Sn(NMe2)4 adsorbed on amorphous HfO2 with 6.7 OH per nm² (coverage 0.84 per nm², intact) was studied in HSE06-D3//r2SCAN+rVV10 (remark: not checked against measurements; one small patch, and a learned potential made the glass; at best metastable, as a reacted form is lower in r2SCAN+rVV10; a bond of the surface opens), where its E_ads (negative for stable adsorption) equals -1.86 eV.
Within r2SCAN+rVV10//rev-vdW-DF2, the reaction SiH2* → SiH* + H* on Si-terminated C49-TiSi2(021) (axes a < c < b) (remark: the same calculation in rev-vdW-DF2 missed its lab check) is found to have an activation energy from the adsorbed reactant of 0.33 eV.
migration of the F atom deeper into tetragonal MoSi2 at its Si-terminated (112) surface (1.2 F atoms/nm², from its most stable site on the surface to that up to 2.15 Å deep) was studied in RPBE on rescaled rev-vdW-DF2 geometries (remark: not checked against measurements; the saddle leads to a state with a displaced host atom), where its Ea (overall, without ZPE) equals 5.16 eV.
oxygen vacancy near the a-HfO2/a-In3GaZn2O8 interface (2.8 Å into the amorphous In3GaZn2O8 from interface 2, total charge +1, reaction: H in the O vacancy → the vacancy + H on a nearby anion) was studied in r2SCAN + harmonic transition-state theory (remark: one path at one site in one model; the reactants have a lower arrangement; only H's modes are counted; no tunnelling; not checked against measurements), where its kH/kD for the forward reaction at 125 °C equals 1.8 and its kH/kD for the forward reaction at 400 °C equals 1.6.
Within rev-vdW-DF2, the band of the symmetric C-H stretch of CH3 bonded to Si (3 modes per cell) at the reacting site after the step Si-H* + SiMe3(NMe2) → Si-SiMe3* + HNMe2 on Si(100)-(2×1) with the dangling bond of each dimer atom saturated by H (1.2 nm² cell) (remark: the product may have lower forms) is found to have a harmonic band position averaged over modes with intensities as weights of 2928 cm-1.
A free-standing 0.47 nm thick (100) film of Mo (Im-3m) (3 atomic layers, 300 K, current along [001]) was studied in r²SCAN (remark: not checked against measurements; magnetic here, unlike the bulk, perhaps spuriously), where its ballistic-limit G/W equals 7.94 G₀/nm, its ballistic conductance normalised to cross-sectional area equals 1.30 ×10¹⁵ S/m², its (G_bal/A)/(G_bal/A)_bulk equals 1.06, its conductivity relative to bulk at the same constant relaxation time equals 0.801 and its majority-spin fraction of the ballistic conductance equals 68 %.
Within r²SCAN, a Zn atom (bonded to 4 O; 2.62 Å from the defect) at interstitial H (charge -1; as H on metal; nearest metals Ga at 1.5 Å, Zn at 2.6 Å, Ga at 3.0 Å, Ga at 3.0 Å and Ga at 3.1 Å) in amorphous mixed oxide of indium, gallium and zinc in the atomic proportions 1:3:2 (remark: such values missed their lab check; a learned potential made the glass; usually not the lowest form at this charge) is found to have a C_Q (e²qQ/h) of ⁶⁷Zn of 15.4 MHz and a quadrupole asymmetry parameter η of 0.84.
Within RPBE + transition-state theory with a kT/h prefactor, regular network In-O bond near the interface of a-InGaZn4O7 with an a-HfO2 overlayer (0.7 Å into the amorphous InGaZn4O7 from interface 2, total charge 0, reaction: In-O + H2 → In-H + H-O) (remark: one path at one site in one model; not checked against measurements) is found to have a log10 of the ZPE-corrected forward rate constant in s⁻¹ at 125 °C of -4.7, a log10 of the ZPE-corrected forward rate constant in s⁻¹ at 400 °C of 2.7, a log10 of the ZPE-corrected reverse rate constant in s⁻¹ at 125 °C of 0.6 and a log10 of the ZPE-corrected reverse rate constant in s⁻¹ at 400 °C of 5.8.
Within transition-state theory on optB88-vdW//r2SCAN+rVV10, the reaction Ru(dmbd)(CO)3 → Ru(dmbd)(CO)2* + CO* (Ru(dmbd)(CO)3 = tricarbonyl(2,3-dimethylbutadiene)ruthenium) at a full inhibitor layer of ethanol (bound by EtOH → C2H5O* + ½ H2; 5.7 per nm²), less one molecule per cell, on pristine Ru(0001) (1.57 nm² cell, gas at 10 Pa) (remark: not checked against measurements; from a constrained structure, not a true saddle; the inhibitors move aside, over an unknown barrier; the rate leaves out the wait in a deeper state, so may be far too fast; the top may be a constrained point on the way into the layer; with estimated vibrations) is found to have a common logarithm of the net per-site reaction rate in s⁻¹ at 150 °C, competition from other reactions ignored of -17.8, a common logarithm of the net per-site reaction rate in s⁻¹ at 250 °C, competition from other reactions ignored of -14.9 and a common logarithm of the net per-site reaction rate in s⁻¹ at 350 °C, competition from other reactions ignored of -12.8.
A surface Al atom (bonded to 3 O, and to C of the adsorbate; 0.4 Å above the adsorbate-free surface's top heavy atom) beside reacted GaEt3 (split into C4H10Ga (on Al and O) and C2H5 (on Al)) on bare α-Al2O3(0001) (coverage 0.73 per nm²) was studied in r2SCAN ΔSCF on r2SCAN+rVV10 geometries (remark: its lab check passed, but had no case like this; other products may be lower), where its ΔBE(Al 2p3/2) vs. the substrate peak equals -0.08 eV, its initial-state contribution to the Al 2p3/2 core-level shift relative to the substrate peak equals -0.23 eV and its screening component of the substrate-referenced aluminum 2p3/2 binding-energy shift equals 0.15 eV.
Ca-Sn co-doped wurtzite AlN with 4.17% Ca and 4.17% Sn on the cation sites (stress-free, one quasi-random Al44Ca2Sn2N48 cell) was studied in r2SCAN+rVV10 (remark: not checked against measurements), where its a-axis lattice parameter equals 3.147 angstrom and its c-axis lattice constant equals 5.029 angstrom.
the gas-phase dissociative electron attachment e⁻ + GaMe2(Me-amd) → GaMe(Me-amd)⁻ + CH3 (Me-amd: N,N'-dimethylacetamidinato) was studied in PBE0-D3(BJ)//ωB97X-D3(BJ) (remark: not checked against measurements), where its thermochemical threshold at 0 K equals 2.48 eV.
Within PBE0-D3(BJ), the gas-phase reaction Si(tBu)(OMe)3 → SiH(OMe)3 + Me2C=CH2 is found to have an absolute wavenumber of the transition state's imaginary normal mode of 659 cm-1, a RTS(C-H) for bond breaking of 1.720 angstrom, a RTS(Si-C) for bond breaking of 2.164 angstrom and a r‡(Si···H), forming of 1.597 angstrom.
Within a collision-limit estimate on ωB97M-V//PBE0-D3(BJ), the gas-phase reaction PH2(hmds) → PH2 + hmds (hmds: bis(trimethylsilyl)amido) (remark: not checked against measurements) is found to have an upper limit of log10 k∞ (k∞ in s⁻¹) at 200 °C of -17.7, an upper limit of log10 k∞ (k∞ in s⁻¹) at 300 °C of -11.2 and an upper limit of log10 k∞ (k∞ in s⁻¹) at 400 °C of -6.6.
Within r²SCAN, magnesium-site rhodium in magnesium oxide (MgO) (charge +1) is found to have a Rh–O interatomic distance (6 closest O neighbours) of 2.08 angstrom and a harmonic rhodium–oxygen stretch constant for the 6 closest oxygen atoms of 8.5 eV/Å².
Within optB86b-vdW on r2SCAN geometries, Ta migration by the vacancy mechanism in RuAl (Pm-3m) (on Al's site, paired with a vacancy of Al) (remark: not checked against measurements; activation energies built on it missed their lab check) is found to have a 3D migration barrier of 3.85 eV and an energy of the highest solute–vacancy exchange transition state above the lowest-energy solute–vacancy pair of 3.85 eV.
a free-standing (101) film of 2 cation layers cut from rutile (P42/mnm) TiO2 (bare) was studied in LDA on r2SCAN+rVV10 geometries (remark: not checked against measurements), where its E_surf (mean of both faces) equals 1.23 J/m² and its unsigned vacuum potential jump ΔV_vac between opposite faces equals 0.00 eV.
Within transition-state theory on optB88-vdW//r2SCAN+rVV10, the reaction N-H* + MoF6 → N-MoF5* + HF on (3 NH2 + 1 NH3) per 4 top Al atoms on AlN(0001) (1.00 nm² cell, gas at 10 Pa) (remark: r2SCAN+rVV10 missed its lab check on sticking probabilities; a lower path may exist; a proton moves first, over the path's highest saddle; includes a surface proton's move; other bonds change too; the polar slab has an unscreened field) is found to have a common logarithm of the net per-site reaction rate in s⁻¹ at 150 °C, competition from other reactions ignored of -1.9, a common logarithm of the net per-site reaction rate in s⁻¹ at 250 °C, competition from other reactions ignored of -1.7, a common logarithm of the net per-site reaction rate in s⁻¹ at 350 °C, competition from other reactions ignored of -1.6 and a common logarithm of the net per-site reaction rate in s⁻¹ at 450 °C, competition from other reactions ignored of -1.4.
Ge-Ge bond cleavage in Ge(GeH3)2F-GeH3 (a cluster model of germanium) by HF2⁻ in aqueous solution (3 further explicit waters, etchant at 1 mol/L, associative path) was studied in PBE0-D3(BJ)/SMD//B3LYP-D4 (remark: this method missed its lab check; no saddle was found, so a constrained structure stands in for it), where its Gibbs free energy of the first transition state (Ge-F bond formation) relative to the separated reactants at 25 °C equals 47.3 kJ/mol.
the bimolecular gas-phase abstraction step SiCl3 + GeCl4 → SiCl4 + GeCl3 was studied in transition-state theory with Eckart tunneling on CCSD(T)//ωB97X-D3(BJ) (remark: this method's rates of abstraction were about tenfold off measurements; its basis overbinds saddles with such heavy atoms, so the barrier is probably too low), where its decadic logarithm of the reaction rate constant in cm³ per molecule per second at 100 °C in the high-pressure limit equals -18.7, its decadic logarithm of the reaction rate constant in cm³ per molecule per second at 200 °C in the high-pressure limit equals -17.8, its decadic logarithm of the reaction rate constant in cm³ per molecule per second at 300 °C in the high-pressure limit equals -17.1 and its decadic logarithm of the reaction rate constant in cm³ per molecule per second at 400 °C in the high-pressure limit equals -16.7.
CH3O-covered Si-terminated IrSi(011) (cell axes b < a < c) (1.57 nm² cell) was studied in rev-vdW-DF2 (remark: not checked against measurements; the surface itself rearranges; may be far too high, as forms that rebuild the surface were set aside), where its adlayer energy of formation normalized per adsorbate, 12.7 adsorbates per nm², reference gases CH4, H2O and H2 equals 0.99 eV.
Within ωB97M-V//ωB97X-D3(BJ), the gas-phase dissociation TaHF → TaH + F (remark: not checked against measurements; includes a large, rough spin-orbit shift; a ground state's spin is unsure) is found to have a ΔE_diss(0 K) of 6.26 eV.
the transition state of the gas-phase reaction HfCpCl3 + SiH3OH → Hf(OSiH3)CpCl2 + HCl (singlet path; second reactant: a molecular model of a lone silanol, in its smallest model; surface modeled: silica) was studied in ωB97X-D3(BJ), where its imag. freq. (abs. value) equals 236 cm-1 and its net charge of the first reactant fragment from Hirshfeld population analysis equals 0.10 e.
the entrance-channel complex of the gas-phase C6H5NH2 + SiF(OSiH3)3 → HF + Si(OSiH3)3(NHC6H5) reaction (singlet; second reactant: a molecular model of a fluoride; surface modeled: silica) was studied in r2SCAN-D4//ωB97X-D3(BJ) (remark: not checked against measurements), where its enthalpy change from the free reactants at 298 K equals -30.9 kJ/mol.